Simulation summary

crystal & symmetry & system & theory & remark & result & experiment \\
\hline
ordered HfSTe$_{0.5}$Se$_{0.5}$ & No. 2 & - & r2SCAN+D3(BJ) & - & hole mass (harmonic mean over directions) 0.318 m_e; energy of mixing from HfSSe and HfSTe in the C2/m structure 5.079 meV/atom & - \\
zinc blende Si$_{0.5}$Ge$_{0.5}$ & - & (110) facet, 7.9 Å slab, dangling bonds saturated with H & DFT (PBEsol) & - & ionization potential 4.5 eV & - \\
ordered Na$_{0.5}$Li$_{0.5}$NbBr$_6$ & No. 7 & atomically thin sheet, N = 2 layers & HSE06@PBE & - & calculated smallest direct gap 2.777 eV & - \\
CuAl$_3$ & No. 221 & - & WC & - & density of states within about 0.2 eV of the Fermi level 0.349 states/eV per atom; mean Fermi velocity 12.79 10⁵ m/s & - \\
AuCo$_3$Sn$_4$ & No. 10 & - & DFT (PBEsol) & - & density of states within about 0.4 eV of the Fermi level 0.747 states/eV per atom & - \\
Tl2BiSbSe4 & C2/m & (010) surface, 6.3 Å film & DFT (PBEsol) & - & surface energy 0.5 J/m² & - \\
CaGa$_3$Si & No. 107 & - & DFT (PBE) & - & volume 21 Å³ per atom & - \\
ordered Hf$_{0.5}$Ti$_{0.5}$CoSb & No. 160 & (11-20) facet, film 6.3 angstroms in thickness & DFT (PBEsol) & - & work function 4.2 eV & - \\
B1 InN & - & (001) facet, film 9.3 angstroms in thickness & DFT (PBE) & - & density of states within about 0.2 eV of the Fermi level 0.060 states/eV per atom & - \\
MgO & No. 225 & neutral V$_{\mathrm{Mg}}$ defect, 54-atom cell, O-rich growth conditions & MACE-MPA-0 (machine-learned potential) & doubtful: it includes the strain energy of another functional's geometry & defect formation energy -0.3 eV & - \\
Zr$_2$NbMoC$_4$ & No. 12 & neutral Zr$_{\mathrm{Nb}}$ defect, supercell size: 32 atoms, reference: pure elements & DFT (PBE) & - & defect formation energy -0.4 eV & - \\
ordered GaSe$_{0.75}$S$_{0.25}$ & No. 156 & I$_{\mathrm{Se}}$ defect (site 2 of 3), substituted fraction x = 1/12 & PBE+D3 & doubtful & calculated widest gap near the Fermi level 0.732 eV & - \\
anatase HfO$_2$ & No. 141 & (110) facet, film 4.2 angstroms in thickness & HSE06@PBE & - & electron affinity 2.2 eV & HfO2 (phase not stated): electron affinity = 2.5 eV \\
paratellurite (TeO$_2$) & - & (001) facet, film 5.6 angstroms in thickness & PBE+D3(BJ) & - & electron affinity 5.2 eV & - \\
Ga3Al3As5P & Cm & - & DFT (PBEsol) & - & hole mass (harmonic mean over directions) 0.172 m_e; energy of mixing from GaAlAs2 and GaAlP2 in the P1 structure 5.998 meV/atom & - \\
KMgAs & No. 129 & neutral V$_{\mathrm{As}}$ defect, supercell size: 24 atoms, reference: pure elements & DFT (PBE) & - & defect formation energy 3.6 eV & - \\
PtPd$_3$Si$_2$Ge$_2$ & No. 36 & - & DFT (r2SCAN) & - & density 9.564 g/cm³; mean distance to the nearest neighbour 2.459 Å; lattice constant a 7.123 Å; lattice constant b 12.32 Å; lattice constant c 5.666 Å; mean distance from Si to its 8 nearest neighbours 2.634 Å & - \\
ordered Ga$_{0.8}$Al$_{0.2}$As & No. 44 & (100) facet, film 8.1 angstroms in thickness & DFT (r2SCAN) & - & ionization potential 5.3 eV & - \\
LuSc$_2$N$_3$ & No. 164 & - & PET-OMAD-S (machine-learned potential) & - & bulk modulus 193 GPa & - \\
Ag$_2$Al$_5$ & No. 166 & - & SevenNet-0 (machine-learned potential) & - & lowest optical phonon at the zone centre (negative if imaginary) 43.13 cm⁻¹ & - \\
RbLuOS & No. 160 & - & MACE-MPA-0 (machine-learned potential) & - & volume 21 Å³ per atom & - \\
MoAs & No. 109 & - & DFT (PBEsol) & - & density of states within about 0.2 eV of the Fermi level 0.705 states/eV per atom; mean Fermi velocity 3.414 10⁵ m/s & - \\
D022 ZrAl$_3$ & No. 139 & Hg$_{\mathrm{Al}}$ defect (site 2 of 2), substituted fraction x = 1/27 & DFT (PBE) & - & substitution energy 1.0 eV & - \\
SnSSe & No. 11 & atomically thin sheet, 1-layer-thick film & PBE+D3 & - & electron affinity 5.5 eV & - \\